First-principles data

Q: What does DFT (r2SCAN) give for Zn3Fe2Ce [P6/mmm, No. 191] (remark: doubtful)?
A: The average DOS within approximately ±0.4 eV of the Fermi level is 1.227 states/eV per atom and the maximum spin magnetic moment on a single atom is 2.833 μB.

Q: What does DFT-PBEsol give for ordered Mg0.5Cd0.5S [P-3m1, No. 164]?
A: The volume is 18.8 Å³ per atom.

Task: estimate the rVV10 result for C3H5As3O8 [Cmc2_1, No. 36].
Answer: volume 11.5 Å³ per atom

Task: estimate the DFT (r2SCAN) result for Lu2MgO4 [Cmce, No. 64] (remark: doubtful).
Answer: hole effective mass (harmonic mean over directions) 2.039 m₀

Q: What does DFT (r2SCAN) give for HgAlBSnO6 [R3, No. 146]?
A: The effective mass of electrons is 0.33 m₀.

Q: What does hybrid DFT (HSE06) give for BiSc3O [Pm-3m, No. 221]?
A: The enthalpy of formation is -1.33 eV per atom.

Task: estimate the MACE-MPA-0 (machine-learned potential) result for SnAl5Ag12 [P-62m, No. 189].
Answer: shear modulus (VRH average) 27.25 GPa, aggregate Young's modulus Y (VRH) 73.71 GPa, elastic stiffness constant C11 130.5 GPa, elastic stiffness constant C12 70.23 GPa, elastic stiffness constant C13 56.81 GPa and elastic stiffness constant C33 123.0 GPa

Q: What does DFT (r2SCAN) give for Cs4AsI [R-3m, No. 166] (P2/m site ordering, fraction of unlike pairs = 50%)?
A: The volume is 59.1 Å³ per atom.

Task: estimate the hybrid DFT (HSE06) result for NiHf4Ta5 [P4/mmm, No. 123].
Answer: average DOS within approximately ±0.2 eV of the Fermi level 0.942 states/eV per atom

Q: What does DFT-PBEsol give for BaSbH [P1, No. 1] (+1.5% (010) biaxial strain) (remark: doubtful: the gap is so narrow that the bands may be inverted)?
A: The hole effective mass (harmonic mean over directions) is 0.544 m₀.

Task: estimate the hybrid DFT (HSE06) result for BaCrO4 [I41/a] (at 5 GPa).
Answer: calculated bandgap energy 4.12 eV
As measured, BaCrO4 (Pnma) at ambient pressure has a band gap of 2.63 eV.

Q: What does hybrid DFT (HSE06) give for Cu3Li4 [I4/mmm, No. 139]?
A: The calculated bandgap energy is 0.00 eV.

Task: estimate the DFT (LDA) result for LaLi3Al2 [P6/mmm] (+0.5% uniaxial strain along [11-20]) (remark: doubtful: the cells may differ in a second way, such as a distortion that only some of them made, so their differences needn't come from the stated change).
Answer: average DOS within approximately ±0.2 eV of the Fermi level 0.715 states/eV per atom

Task: estimate the PET-OMat-S (machine-learned potential) result for Co3Pt [Imm2, No. 44].
Answer: volume 12.2 Å³ per atom

Task: estimate the r2SCAN+rVV10 result for PdPbS2Te [C2/m].
Answer: ρ_calc 5.916 g cm⁻³, mean NN distance 2.535 Å, a-axis length 17.99 Å, lattice parameter b 3.806 Å, unit-cell parameter c 8.476 Å and lattice angle β of the conventional cell 102.1 degrees

Q: What does DFT-PBEsol give for Ru2YP2 [P4/nmm, No. 129]?
A: The average DOS within approximately ±0.2 eV of the Fermi level is 0.525 states/eV per atom.

Task: estimate the DFT (r2SCAN) result for Ta6CuP2 [P-62m].
Answer: volume 15.8 Å³ per atom

Task: estimate the DFT-PBEsol result for WZr2Si2 [P4/mbm, No. 127].
Answer: volume 16.7 Å³ per atom

Q: What does DFT (r2SCAN) give for Sn5MnV2Si [C2, No. 5] (+1.2% (001) biaxial strain)?
A: The longest Mn bond length in the first coordination shell is 3.187 Å and the perpendicular strain ε⊥ along the (001) normal is -1.523 %.

Task: estimate the HSE06+D3 result for SbS2 [C2/m, No. 12].
Answer: average distance from the Sb site to the atoms in its nearest-neighbour shell 2.427 Å

Task: estimate the BEEF-vdW result for AlAgMg2Te4 [I-42m, No. 121] (remark: without LO-TO splitting).
Answer: top zone-centre optical mode 293 cm⁻¹

Task: estimate the HSE06+D3 result for Sn2TiS3Se3 [R3, No. 146] (ε_[11-20] = +2%, uniaxial).
Answer: a-axis length 6.374 Å, unit-cell parameter c 18.42 Å, ρ_calc 4.694 g cm⁻³, mean NN distance 2.515 Å, distance from selenium to the closest atom in its first coordination shell 2.634 Å and longest Se bond length in the first coordination shell 2.694 Å

Task: estimate the rVV10 result for ReWS2Te2 [Cm, No. 8] (at p = 2 GPa).
Answer: calculated bandgap energy 0.00 eV

Q: What does r2SCAN+rVV10 give for ordered NaLiMg0.5Zn0.5Te2 [Cm, No. 8] (ε_[010] = +1.2%, uniaxial)?
A: The volume is 26.8 Å³ per atom.